{"compound": "Zr5Sn2Si2", "space_group": "Cmce", "method": "r²SCAN", "permittivity at 633 nm (ε1)": 4.3, "permittivity at 633 nm (ε2)": 16}
{"compound": "YCu9Ga2", "space_group": "I41/amd", "method": "r²SCAN", "permittivity at 633 nm (ε1)": -11, "permittivity at 633 nm (ε2)": 9.5}
{"compound": "LaPdZnGe2", "space_group": "I-4m2", "method": "r²SCAN", "permittivity at 633 nm (ε1)": 2.3, "permittivity at 633 nm (ε2)": 17}
{"compound": "CaRhZn4", "space_group": "F-43m", "method": "r²SCAN", "permittivity at 633 nm (ε1)": 14, "permittivity at 633 nm (ε2)": 32}
{"compound": "Ba2CdGa7", "space_group": "P-4m2", "method": "r²SCAN", "permittivity at 633 nm (ε1)": -1.4, "permittivity at 633 nm (ε2)": 26}
{"compound": "Tl3O4", "space_group": "Fd-3m", "method": "r²SCAN", "permittivity at 633 nm (ε1)": 2.4, "permittivity at 633 nm (ε2)": 1.0}
{"compound": "BaSrCu2Sb2", "space_group": "P-3m1", "method": "r2SCAN+rVV10", "permittivity at 633 nm (ε1)": 16, "permittivity at 633 nm (ε2)": 19}
{"compound": "MgTa2Ir2", "space_group": "P4/mbm", "method": "r²SCAN", "permittivity at 633 nm (ε1)": 6.5, "permittivity at 633 nm (ε2)": 24}